InGaZnO4 in a low-density amorphous state at 5.24 g/cm³, O atom (bonded to 1 In, 1 Ga and 1 Zn; 3.84 Å from the defect) at interstitial H (charge -1; as H on metal; nearest metals In at 1.8 Å, Zn at 2.0 Å, Zn at 2.4 Å, Zn at 2.5 Å and In at 3.2 Å) / r2SCAN (remark: not checked against measurements; a learned potential made the glass; usually not the lowest form at this charge; without the cell's charged background, about 0.2 eV higher per unit of positive charge; with the core hole its sign may differ) / O 1s XPS binding energy shift (initial-state approximation) referenced to the mean of all O sites in the defect-free film: -0.24 eV / defect-induced initial-state shift in the O 1s binding energy of the same atom: -0.21 eV